tetragonal O₃PbTi (No. 99), Co_Ti; DFT-HSE06; Co–O nearest-neighbour bond length for charge -1 1.73 Å; off-center displacement of Co (charge state -1) 0.13 Å; Co–O nearest-neighbour bond length for charge -2 1.97 Å; off-center displacement of Co (charge state -2) 0.10 Å